Calculated properties

quartz (silicon dioxide) in P3221, No. 154, Ga-on-Si substitution adjacent to Cu at an interstitial site, charge -1, spin 1/2, about C1 symmetry, nucleus: O with 2 Si at 1.61 to 1.69 Å, 2.77 Å from the atom with the most spin by DD-PBE0 on HSE06 geometries (remark: this charge is never the stable one) => isotropic ¹⁷O hyperfine constant A_iso -106 MHz, anisotropic ¹⁷O hyperfine coupling constant b (A∥ = a + 2b) -19.1 MHz, oxygen-17 quadrupole coupling constant (QCC) -4.92 MHz, net spin within the atom's Voronoi cell 0.124 electrons
(001)Si/Al2O3 structure, O atom (bonded to 3 Al at 1.70 to 1.95 Å; 3.8 Å from the defect's centre; 2.8 Å into the amorphous Al2O3 from the interface) at interstitial H (charge -1; 0.9 Å into the Si from the interface) in a stack by r2SCAN ΔSCF on HSE06 geometries (remark: atoms' shifts narrowly missed their lab check; one small model of the interface) => O 1s core-level shift with respect to the mean binding energy in the interior of a-Al2O3 without the defect -0.45 eV
one additional C atom incorporated in an amorphous TiN matrix, average over simulation cells, zero-point energy not included by PBEsol on rescaled r2SCAN geometries (remark: not checked against measurements; leaves out a cell with no converged saddle; for H in metallic glasses such barriers are mostly above the measured ones; a learned potential made the glass) => permeation activation energy E_perm per atom, with bulk diamond as carbon reference 3.34 eV
α-quartz germania in P3121, No. 152, Hf-on-Ge substitution adjacent to a Hf-on-Ge substitution, charge +1, spin 1/2, about C1 symmetry, nucleus: O with 1 Ge at 1.74 Å and 1 Hf at 1.94 Å, 2.54 Å from the atom with the most spin by DD-PBE0 on HSE06 geometries (remark: a lower, rearranged state exists) => isotropic ¹⁷O hyperfine constant A_iso -22.0 MHz, anisotropic ¹⁷O hyperfine coupling constant b (A∥ = a + 2b) -13.6 MHz, oxygen-17 quadrupole coupling constant (QCC) -4.77 MHz, net spin within the atom's Voronoi cell 0.074 electrons
4H-SiC in P63mc, Ga on Si's site next to Mg on Si's site, 4H polytype, charge 0, spin 3/2, on the hexagonal site of Si and the quasi-cubic site of Si, about Cs symmetry by PBEsol on HSE06 geometries (remark: such values missed their lab check; not corrected for spin contamination; values under 150 MHz may be the supercell's) => axial ZFS DSS from the spin-spin interaction alone -258 MHz, absolute value of the rhombic ZFS parameter E (spin-spin part) 19 MHz
grain boundary diffusion of Pd along the Σ5 (210)[001] symmetric tilt grain boundary in fcc Ir by DFT (PBEsol) (remark: the same calculation in r2SCAN missed its lab check) => energy of substitutional Pd above the most favourable Pd configuration there 0.00 eV, excess energy of the Pd_Ir–V_Ir defect complex over the most favorable Pd state there 1.53 eV, relative stability of the Pd interstitial/interstitialcy (energy above the lowest-energy Pd state there) 1.86 eV
a-Ga-Zn-O (cation ratio Ga:Zn = 1:5), Zn atom (with a share of the trapped electrons; neighbours O at 1.99, 2.05 and 2.17 Å; nearest metal Zn at 2.42 Å; 4.03 Å from the defect) at interstitial H (charge -1; as a hydroxyl; nearest metals Zn at 2.5 Å, Zn at 2.5 Å, Zn at 3.3 Å, Zn at 3.4 Å and Zn at 3.6 Å) by LAK on r2SCAN geometries (remark: such values missed their lab check; a learned potential made the glass; it may ionize in a larger cell; metals trap two of the electrons, and in HSE06 such forms are almost never as stable as charge +1) => ⁶⁷Zn quadrupolar coupling constant C_Q -20.3 MHz, quadrupolar asymmetry parameter ηQ 0.54
amorphous-phase GeSe, reaction Ge-Ge + HF → Ge-F + H-Ge of one molecule with one Ge-Ge bond, at one 2.5 Å bond picked for a low product, with the attacked Ge bonded to 3 Se and 1 Ge, and the leaving Ge to 4 Ge at angles of 82°, 107° and 112° to the bond by rev-vdW-DF2 on r2SCAN+rVV10 geometries (remark: barely checked against measurements; a learned potential made the glass; probably about 0.2 eV too low, to judge by coupled cluster on molecules) => TS energy (relative to the isolated molecule and bare glass) 1.29 eV, activation barrier ΔE‡ referenced to the molecule's most stable precursor state at the bond 1.14 eV
a-In-Zn-O (cation ratio In:Zn = 1:5), O atom (neighbours Zn at 1.95 Å (which has 4 O), Zn at 1.95 Å (4 O), Zn at 2.03 Å (5 O), Zn at 2.29 Å (4 O); 3.33 Å from the defect) at an O vacancy holding one H (charge +1; as H on metal; the missing O was bonded to 1 In and 3 Zn; nearest metals Zn at 2.1 Å, Zn at 2.2 Å, Zn at 2.4 Å, In at 2.4 Å and Zn at 3.1 Å) by HSE06 on r2SCAN geometries (remark: such values missed their lab check; a learned potential made the glass) => ¹⁷O C_Q -3.60 MHz, quadrupolar asymmetry parameter ηQ 0.70
wurtzite gallium(III) nitride, Li-on-Ga substitution adjacent to a Mn-on-Ga substitution, charge +1, spin 1/2, about Cs symmetry, nucleus: Mn with 4 N at 1.72 to 1.83 Å, part of the defect and with the most spin by hybrid DFT (HSE06) (remark: the ground state is unsure; may not be the lowest state of this charge; may be spin-contaminated) => net spin within the atom's Voronoi cell 2.184 electrons, s contribution to the site's PAW-sphere spin magnetisation 0.015 electrons, spin-up minus spin-down p occupation in the atom's PAW sphere -0.006 electrons, Nd↑ − Nd↓ in the atom's PAW sphere 2.146 electrons
a-In-Ga-O (cation ratio In:Ga = 1:5), O atom (bonded to 1 In and 2 Ga; 2.92 Å from the defect) at an O vacancy holding one H (charge -1; as H on metal; the missing O was bonded to 4 Ga; nearest metals Ga at 1.4 Å, Ga at 1.8 Å, Ga at 2.3 Å, Ga at 2.5 Å and Ga at 3.3 Å) by DFT (r2SCAN) (remark: such values missed their lab check; a learned potential made the glass; it may ionize in a larger cell; metals trap two of the electrons, and in HSE06 such forms are almost never as stable as charge +1) => ¹⁷O C_Q 5.80 MHz, quadrupolar asymmetry parameter ηQ 0.50
corundum-type gallium(III) oxide, Mg-on-Ga substitution, defect charge of +1 by HSE06 (partly with r2SCAN force constants) + T-matrix (remark: not checked against measurements; the defect's scattering is probably a little low; a charged defect's resonance can depend on the cell's size) => lowest phonon resonance frequency (sharp or broad resonance) in the scattering phase shifts 3.4 THz
cubic yttria, Pd at an interstitial site, at the energy minimum of the migration path by hybrid DFT (HSE06) (remark: the supercell may bias an open shell's anisotropy; not checked against measurements) => lowest principal value of the elastic dipole tensor for q = +2, EF = E_VBM (positive = expansive) 8.7 eV, intermediate principal value of the force dipole tensor (elastic dipole, positive for dilation of the crystal) in the +2 charge state, EF at the valence band top 8.7 eV, largest principal elastic dipole component, q = +2, Fermi level referenced to and set at the VBM (positive sign for lattice dilation) 10.5 eV
TiAlN2 in I41/amd, No. 141, Sb diffusion by exchange with a vacancy, atomically ordered alloy, impurity substituting for nitrogen and paired with a vacant nitrogen site by DFT (r2SCAN) (remark: this method missed its lab check; diffusion in real samples may be far faster) => Ea for diffusion, equilibrium cv, vs. N2 6.66 eV
aqueous conversion of [MoO(C6H4O2)(OH)(H2O)] (distorted trigonal bipyramidal, doublet, ligand bound by 2 phenolic O) to [MoO(C6H4O2)(OH)(H2O)2] (octahedral, doublet, ligand bound by 2 phenolic O), balanced by liquid water; ligand, in any protonation state: catecholate by LC-ωPBE-D3(BJ)/SMD//B3LYP-D4 with no outer waters (remark: not checked against measurements) => Gibbs energy change under standard-state conditions at 25 °C 9.4 kJ/mol
polar orthorhombic (Pca21) HfO2 with Sr on 6.25% of the cation sites and compensating vacancies on 3.12% of the O sites, (001) film at 0% biaxial strain, one quasi-random Hf30Sr2O62 cell, uniform polarization reversal with the polar and spacer layers swapping roles by DFT (r2SCAN) (remark: the same calculation in r2SCAN+rVV10 missed its lab check; real films switch at far lower fields) => forward-switching intrinsic Ec, from the steepest gradient of the energy–polarization path 9.0 MV/cm, intrinsic coercive field from the maximum slope of the switching path, backward 5.5 MV/cm